We ran r2SCAN on Li8NbO6 (P-1) and found that its cell volume per atom is 8.6 Å³ per atom.